Within r²SCAN, Pd₅ZnIn₄ (No. 123) is found to have a compression modulus of 139 GPa.

Ba2AlGe (P21/m) was studied in r²SCAN, where its compression modulus equals 28 GPa.

NaNS₂O₄F₂ (No. 14) was studied in r²SCAN, where its compression modulus equals 13 GPa.

ordered In₀.₅Ga₀.₅MoO₄ (No. 164) was studied in r2SCAN+U, where its compression modulus equals 45 GPa.